Task: estimate the rev-vdW-DF2 result for monolayer WS2 on a polar monolayer of α-In2Se3 (√7×√7 on 2×2 cells, rotated by 19°, the polar layer strained to fit, the polar layer's dipole away from WS2, which lies on its sixfold side) (remark: not checked against measurements).
Answer: electric potential of the vacuum above relative to the vacuum below -0.907 V

Task: estimate the optB86b-vdW result for one layer of Bi₂Se₃ placed on one layer of In₂Se₃ in its polar α phase (1×1 on 1×1 cells, the polar layer strained to fit, the polar layer's dipole away from Bi2Se3, which lies on its sixfold side) (remark: not checked against measurements).
Answer: electric potential of the vacuum above relative to the vacuum below -1.011 V

Q: What does rev-vdW-DF2 give for a van der Waals heterostructure of monolayer ZrS₂ on polar monolayer Al₂Se₃ (α-In₂Se₃ structure) (1×1 on 1×1 cells, the polar layer strained to fit, the polar layer's dipole away from ZrS2, which lies on its sixfold side) (remark: not checked against measurements)?
A: The electric potential of the vacuum above relative to the vacuum below is -1.884 V.

Task: estimate the rev-vdW-DF2 result for monolayer WSe₂ supported by a polar CuBiP₂Se₆ monolayer (2×2 on 1×1 cells, the polar layer strained to fit, the polar layer's dipole away from WSe2, which lies on its side without the Cu) (remark: not checked against measurements).
Answer: electric potential of the vacuum above relative to the vacuum below -0.300 V